Computed values

SrLaCo in Cmcm was studied in MACE-MPA-0 (machine-learned potential), where its atomic volume equals 33 Å^3/atom.
Within DFT-PBEsol, CuY3N in Pm-3m is found to have a heat of formation of -0.7 eV/atom.
AgH3N3C3O3Cl in R3m was studied in HSE06+BSE, where its binding energy Eb of the lowest-energy direct exciton equals 2.397 eV, its photon energy of the first optically allowed exciton resonance equals 3.529 eV and its RI at 589 nm (incl. excitons) equals 1.855.
Mg3CdTe4 in P-43m (at 1 GPa) was studied in DFT-r2SCAN, where its atomic volume equals 33 Å^3/atom.
Within DFT-PBEsol, Hf2ZrZn3Al6 in C2/m is found to have a B0 of 114 GPa.
Na3Ba2CaP2Sb in Amm2 was studied in DFT-r2SCAN, where its atomic volume equals 28 Å^3/atom.
MgZnI2 in P63/mmc (on the lattice of MgHgI2) was studied in vdW-DF3-opt2, where its theoretical energy gap equals 2.0 eV.
Ru3AgCu2 in P4/mmm was studied in PET-OMAD-S (machine-learned potential), where its lowest optical phonon frequency at Γ (imaginary shown as negative) equals 70.36 cm-1.
nickel monosilicide in Fm-3m was studied in WC, where its near-Fermi-level density of states (DOS, window half-width ≈ 0.2 eV) equals 0.577 states/eV per atom and its average Fermi velocity equals 8.057 10⁵ m/s.
Rb3LaI6 in C2/m was studied in DFT-HSE06, where its theoretical energy gap equals 4.5 eV.
Within DFT-HSE06, NaLuO2 in R3m is found to have an atomic volume of 14 Å^3/atom.
CrFe2Pd2 in Fmmm was studied in DFT-PBEsol (remark: doubtful), where its magnetic moment equals 0.7 μ_B/atom.
Within DFT-PBEsol, Al2Cu in Pmmm is found to have a lowest optical phonon frequency at Γ (imaginary shown as negative) of 97.27 cm-1.
Rb2LiAgThO4 in Cm was studied in DFT-PBEsol, where its static εr equals 12.
W2AlGaS8 in Cm (+2.25% shear strain between [010] and [100]) was studied in DFT-PBEsol, where its lowest optical phonon frequency at Γ (imaginary shown as negative) equals 87.49 cm-1.
Within HISS, Cu2In in Cmcm is found to have a lowest optical phonon frequency at Γ (imaginary shown as negative) of 82.84 cm-1.